Computed values

[r2SCAN meta-GGA] Mg5ZnO6 in #12: elongation of the equilibrium shape = 1, flatness of the equilibrium shape = 1, share of the equilibrium shape on its main form of face = 67 %, mean surface energy of the equilibrium shape = 1.05 J/m², formation energy of a 5 nm particle = -2.667 eV per atom, sphericity of the equilibrium shape = 0.81
[r2SCAN meta-GGA] Sc3N2S in #194: elongation of the equilibrium shape = 1.19, flatness of the equilibrium shape = 1, share of the equilibrium shape on its main form of face = 35 %, mean surface energy of the equilibrium shape = 1.62 J/m², formation energy of a 5 nm particle = -1.971 eV per atom, sphericity of the equilibrium shape = 0.96
[r2SCAN+rVV10] Dy2CF2 in P4/nmm (remark: with most of the surface rearranged): elongation of the equilibrium shape = 1, flatness of the equilibrium shape = 1.32, share of the equilibrium shape on its main form of face = 34 %, mean surface energy of the equilibrium shape = 1.07 J/m², formation energy of a 5 nm particle = -2.502 eV per atom, sphericity of the equilibrium shape = 0.91
[r2SCAN meta-GGA] LaYAl2O6 in Pmc21: elongation of the equilibrium shape = 1.01
[r2SCAN meta-GGA] Lu2Ti2O5Se2 in Cmmm: elongation of the equilibrium shape = 1, share of the equilibrium shape on its main form of face = 95 %
[r2SCAN+rVV10] Ga2BiSb in #122: elongation of the equilibrium shape = 1.01, flatness of the equilibrium shape = 1, mean surface energy of the equilibrium shape = 0.62 J/m², formation energy of a 5 nm particle = 0.047 eV per atom, sphericity of the equilibrium shape = 0.96
[r2SCAN+rVV10] Cs2SnTeSe2 in #12: elongation of the equilibrium shape = 1.3, flatness of the equilibrium shape = 1.17, share of the equilibrium shape on its main form of face = 32 %, mean surface energy of the equilibrium shape = 0.20 J/m², formation energy of a 5 nm particle = -0.952 eV per atom, sphericity of the equilibrium shape = 0.89
[r2SCAN meta-GGA] RbSc4Zr3N8 in #12 (remark: with most of the surface rearranged): elongation of the equilibrium shape = 1.28, flatness of the equilibrium shape = 4.79, share of the equilibrium shape on its main form of face = 74 %, mean surface energy of the equilibrium shape = 0.73 J/m², formation energy of a 5 nm particle = -1.785 eV per atom, sphericity of the equilibrium shape = 0.58